DFT results

When β-cristobalite silica (I-42d, #122) (ε_[110] = +2%, uniaxial) is calculated with non-SCC DFTB (tight binding), the E_strain is 0.860 meV per atom and the uniaxial stress (tension positive) is 0.987 GPa. When GeSi5 (Imm2, #44) (ε_[001] = +3%, uniaxial) is calculated with PBEsol, the E_strain is 6.795 meV per atom and the uniaxial stress (tension positive) is 3.643 GPa. We ran r2SCAN on FeSi-type ruthenium monosilicide (ε_biax = -3% in the (111) plane, all other strains zero) and found that its E_strain is 44.44 meV per atom and its average of the two in-plane principal stresses (tension taken as positive) is -19.36 GPa. We ran OFR2 on Al2ZrO5 (Cmcm, #63) (ε_biax = +1% in the (001) plane, all other strains zero) and found that its E_strain is 2.703 meV per atom and its average of the two in-plane principal stresses (tension taken as positive) is 4.175 GPa. When 2H-WS2 (P63/mmc) (+2% uniaxial strain along [1-100]) is calculated with GFN1-xTB (tight binding) (remark: doubtful: it relaxed to a cell whose proportions differ from the given one's by over 8%), the E_strain is 3.955 meV per atom and the uniaxial stress (tension positive) is 3.643 GPa. We ran PET-OMAD-S (machine-learned potential) on tetragonal SrCuO2 (sheared by +6.75% between the [110] and [001] axes) and found that its E_strain is 9.081 meV per atom and its τ_shear is 3.406 GPa. We ran r2SCAN on aluminum thiophosphate (AlPS4) (I-4, #82) (ε_biax = +0.5% in the (001) plane) and found that its E_strain is 0.041 meV per atom and its average of the two in-plane principal stresses (tension taken as positive) is 0.117 GPa. When beta-mercury sulfide (F-43m, #216) (ε_[001] = -1%, uniaxial) is calculated with PET-MAD-S 1.6+D3(BJ) (machine-learned potential), the E_strain is 0.131 meV per atom and the uniaxial stress (tension positive) is -0.151 GPa. We ran r2SCAN on ZnAlPSe (R3m, #160) (ε_biax = +2.4% in the (0001) plane) and found that its E_strain is 12.39 meV per atom and its average of the two in-plane principal stresses (tension taken as positive) is 3.756 GPa. We ran MS-PBEl on magnesium peroxide (MgO2) (Pa-3, #205) (ε_biax = -1.5% in the (001) plane) and found that its E_strain is 4.276 meV per atom and its average of the two in-plane principal stresses (tension taken as positive) is -4.336 GPa. We ran r²SCAN+rVV10 on InSbGeTe4 (R3m) (+2% biaxial strain in the (0001) plane, other dimensions held) and found that its E_strain is 7.589 meV per atom and its average of the two in-plane principal stresses (tension taken as positive) is 1.914 GPa. We ran r²SCAN+D3(BJ) on CdHg2ZnTeS3 (Amm2) (+4.5% shear strain between [010] and [001]) and found that its E_strain is 4.486 meV per atom and its τ_shear is 1.231 GPa. When cubic boron nitride (sheared by +3% between the [110] and [001] axes) is calculated with CHGNet 0.3.0+D3(BJ) (machine-learned potential), the E_strain is 4.179 meV per atom and the τ_shear is 8.000 GPa. We ran PBEsol on cesium hydrosulfide (CsHS) (P21/m, #11) (ε_biax = +1% in the (010) plane, all other strains zero) and found that its E_strain is 0.472 meV per atom and its average of the two in-plane principal stresses (tension taken as positive) is 0.250 GPa. We ran r²SCAN+SOC on La3Ga2 (I4/mmm, #139) (ε_biax = +3% in the (001) plane) (remark: doubtful) and found that its E_strain is 7.508 meV per atom. When ScGaN2 (R-3m) (+2.4% uniaxial strain along [11-20]) is calculated with r2SCAN, the E_strain is 5.009 meV per atom and the uniaxial stress (tension positive) is 6.251 GPa. When strontium peroxide (SrO2) (C2/c, #15) (ε_biax = -1.5% in the (001) plane) is calculated with PET-OMat-S (machine-learned potential), the E_strain is 2.714 meV per atom and the average of the two in-plane principal stresses (tension taken as positive) is -1.860 GPa. We ran LDA on In3GaP3As (Pm) (-0.75% biaxial strain in the (001) plane) and found that its E_strain is 1.270 meV per atom and its average of the two in-plane principal stresses (tension taken as positive) is -1.059 GPa. We ran PET-OMat-S (machine-learned potential) on ordered ZnS0.5Te0.5 (P3m1, #156) (ε_biax = +2.4% in the (11-20) plane, all other strains zero) and found that its E_strain is 10.26 meV per atom and its average of the two in-plane principal stresses (tension taken as positive) is 2.626 GPa. When Cd2Zn3Se3Te2 (R3m) (+1% biaxial strain in the (11-20) plane, other dimensions held) is calculated with Stillinger-Weber (force field), the E_strain is 2.233 meV per atom and the average of the two in-plane principal stresses (tension taken as positive) is 1.301 GPa. When Pb3CdS2Se2 (R3m, #160) (ε_[11-20] = -3%, uniaxial) is calculated with r2SCAN, the E_strain is 4.237 meV per atom and the uniaxial stress (tension positive) is -1.748 GPa. We ran PBEsol on Ra2AuInO4 (P4/mmm, #123) (ε_biax = +1.5% in the (110) plane) and found that its E_strain is 4.581 meV per atom and its average of the two in-plane principal stresses (tension taken as positive) is 2.536 GPa. We ran r2SCAN on K2AgSbO4 (I-4, #82) (ε_biax = -2% in the (001) plane) and found that its E_strain is 2.879 meV per atom and its average of the two in-plane principal stresses (tension taken as positive) is -1.118 GPa. When B2NP (R3m) (+4.5% biaxial strain in the (10-10) plane) is calculated with SevenNet-l3i5 (machine-learned potential), the E_strain is 56.81 meV per atom and the average of the two in-plane principal stresses (tension taken as positive) is 22.65 GPa. When tin carbide (SnC) (P42/mnm, #136) (ε_[001] = -0.5%, uniaxial) is calculated with r²SCAN+D3(BJ)-ATM, the E_strain is 0.337 meV per atom and the uniaxial stress (tension positive) is -1.294 GPa. When PbCd3Se3Te (Pmm2) (+1.5% biaxial strain in the (010) plane) is calculated with r²SCAN+rVV10, the E_strain is 2.102 meV per atom and the average of the two in-plane principal stresses (tension taken as positive) is 0.709 GPa. We ran PET-MAD-S 1.6+D3(BJ) (machine-learned potential) on ordered Mg0.8Hg0.2S0.4Se0.6 (R3m, #160) (sheared by +3.6% between the [11-20] and [0001] axes) and found that its E_strain is 1.795 meV per atom and its τ_shear is 0.601 GPa. We ran PBEsol on ordered Sc0.5Al0.5N (P3m1, #156) (ε_biax = -2.4% in the (0001) plane, all other strains zero) and found that its E_strain is 18.41 meV per atom and its average of the two in-plane principal stresses (tension taken as positive) is -10.27 GPa. We ran r2SCAN on SrCa2As2 (P-3m1) (-1.2% biaxial strain in the (0001) plane) and found that its E_strain is 2.197 meV per atom and its average of the two in-plane principal stresses (tension taken as positive) is -0.972 GPa. When chalcopyrite CuBS2 (ε_biax = +3% in the (110) plane, all other strains zero) is calculated with PET-OMat-S (machine-learned potential), the E_strain is 20.30 meV per atom and the average of the two in-plane principal stresses (tension taken as positive) is 7.110 GPa. When ZrMo2O8 (C2/m) (+3.38% shear strain between [100] and [010]) is calculated with PET-OMat-S+D3(BJ) (machine-learned potential), the E_strain is 2.267 meV per atom and the τ_shear is 1.336 GPa. We ran MS1 on thortveitite-type Sc2Ge2O7 (C2/m) (-0.75% biaxial strain in the (100) plane) and found that its E_strain is 1.362 meV per atom and its average of the two in-plane principal stresses (tension taken as positive) is -1.609 GPa.